Simulation summary

a-SiO2 functionalized with OH at 4.1 groups/nm², C atom (in a molecule with no bond to the surface; bonded to 2 H, O and C) of intact adsorbed EtOH, adsorbate coverage of 0.69 per nm² by HSE06 ΔSCF on r2SCAN+rVV10 geometries (remark: its lab check passed, but had no case like this; one small patch, and a learned potential made the glass; the surface is metastable, as it has a lower form) -> C 1s BE (vs. E_vac of the adsorbate-free surface, one-point calibration to experiment) 292.18 eV
bare Ru(0001), C atom (in CH3N; bonded to 3 H and N) of the adsorbed product of the step NMe2* → NMe* + CH3* (earlier: NMe2 is adsorbed alone), coverage 0.99 per nm² by RPBE ΔSCF on r2SCAN+rVV10 geometries (remark: its lab check passed, but had no case like this; the product may have lower forms) -> binding energy of the C 1s photoemission line (zero at the Fermi level, calibrated using one measured line) 285.18 eV
gaseous trifluoroiodomethane (CF3I), C atom (bonded to 3 F and I), free molecule by PBEsol ΔSCF on r2SCAN+rVV10 geometries -> C 1s BE (vs. E_vac, one-point calibration to experiment) 298.88 eV, XPS chemical shift of C 1s vs. C bonded to 4 H in CH4(g) 8.04 eV
clean monoclinic HfO2(001) surface, C atom (in C2H6Al; bonded to 3 H and Al) of reacted AlMe3 (split into C2H6Al (on Hf and O) and CH3 (on Hf)), adsorbate coverage of 0.95 per nm² by r2SCAN ΔSCF on r2SCAN+rVV10 geometries (remark: its lab check passed, but had no case like this; the surface is metastable, as it has a lower form; other products may be lower) -> C 1s BE (vs. E_vac of the adsorbate-free surface, one-point calibration to experiment) 288.93 eV
(010) β-Ga2O3 hydroxylated to 5.8 bridging and 5.8 terminal OH/nm², C atom (in C3H9Si; bonded to 3 H and Si; one of 3 alike) of the adsorbed product of the step O-H* + SiMe3(NMe2) → O-SiMe3* + HNMe2, adsorbate coverage of 0.73 per nm² by PBEsol ΔSCF on r2SCAN+rVV10 geometries (remark: its lab check passed, but had no case like this; the product may have lower forms) -> C 1s BE (vs. E_vac of the adsorbate-free surface, one-point calibration to experiment) 288.86 eV
hydroxylated (0001) surface of α-Al2O3 with a bridging OH density of 15.3 nm⁻², C atom (in C13H17HfO; bonded to 3 H and C; C-C 1.49 Å) of the adsorbed product of the step O-H* + Hf(MeCp)2Me(OMe) → O-Hf(MeCp)2(OMe)* + CH4, adsorbate coverage of 0.73 per nm² by PBEsol ΔSCF on r2SCAN+rVV10 geometries (remark: its lab check passed, but had no case like this; the product may have lower forms) -> C 1s BE (vs. E_vac of the adsorbate-free surface, one-point calibration to experiment) 288.51 eV
adsorbate-free CoSi2(111) cut to expose an intact Si-Co-Si sandwich layer, C atom (bonded to 2 H, N and C; one of 2 alike) of intact adsorbed SiH3(NEt2), adsorbate coverage of 0.91 per nm² by PBEsol ΔSCF on r2SCAN+rVV10 geometries (remark: its lab check passed, but had no case like this; at best metastable, as a reacted form is lower) -> binding energy of the C 1s photoemission line (zero at the Fermi level, calibrated using one measured line) 285.68 eV
bare TiN(100), C atom (bonded to H and 2 O) of intact adsorbed HCOOH, coverage 0.86 per nm² by PBEsol ΔSCF on r2SCAN+rVV10 geometries (remark: its lab check passed, but had no case like this; at best metastable, as a reacted form is lower) -> binding energy of the C 1s photoemission line (zero at the Fermi level, calibrated using one measured line) 287.44 eV
bare Mo(110), C atom (in C12H11Mo; bonded to H and 2 C, and to 2 Mo of the surface) of reacted Mo(C6H6)2 (split into C12H11Mo (on Mo) and H (on Mo)), coverage 0.89 per nm² by r2SCAN ΔSCF on r2SCAN+rVV10 geometries (remark: its lab check passed, but had no case like this; other products may be lower) -> binding energy of the C 1s photoemission line (zero at the Fermi level, calibrated using one measured line) 284.43 eV
clean (111) surface of iridium, C atom (bonded to 3 H and N; one of 3 alike) of intact adsorbed NMe3, adsorbate coverage of 0.98 per nm² by RPBE ΔSCF on r2SCAN+rVV10 geometries (remark: its lab check passed, but had no case like this) -> binding energy of the C 1s photoemission line (zero at the Fermi level, calibrated using one measured line) 285.27 eV
bare W(110), C atom (bonded to 2 O and C, and to W of the surface) of intact adsorbed acetic acid, coverage 0.88 per nm² by RPBE ΔSCF on r2SCAN+rVV10 geometries (remark: its lab check passed, but had no case like this; at best metastable, as a reacted form is lower) -> binding energy of the C 1s photoemission line (zero at the Fermi level, calibrated using one measured line) 286.49 eV
gaseous bis(ethylcyclopentadienyl)ruthenium (Ru(EtCp)2), C atom (bonded to H, 2 C and Ru; the lower in binding energy of 2 such; one of 4 alike), free molecule by HSE06 ΔSCF on r2SCAN+rVV10 geometries (remark: its lab check passed, but lacked some of these elements) -> C 1s BE (vs. E_vac, one-point calibration to experiment) 289.85 eV, XPS chemical shift of C 1s vs. C bonded to 4 H in CH4(g) -0.99 eV